With r²SCAN+rVV10, we obtain for Bi 4-mer on clean Si(100) reconstructed p(2×2) with buckled dimers (lowest in energy among the flat-lying isomers) a d_min(Bi-Bi) in the cluster of 3.01 Å, a shortest distance to a surface Si atom of 2.67 Å, a qB(cluster) of 0.20 e, a cluster-projected net spin moment, Hirshfeld scheme of 0.0 μ_B and an E_adh (vs. isolated cluster at its as-adsorbed geometry, positive if bound) of 8.13 eV.
Calculations on Bi_5 cluster on Ru(0001) fully covered with H occupying the fcc hollow sites (lowest-energy 3D or upright configuration) with r²SCAN+rVV10 yield a d_min(Bi-Bi) in the cluster of 3.06 Å, a shortest distance to a surface H atom of 2.68 Å, a qB(cluster) of 1.08 e, a cluster-projected net spin moment, Hirshfeld scheme of 0.0 μ_B and an E_adh (vs. isolated cluster at its as-adsorbed geometry, positive if bound) of 4.59 eV.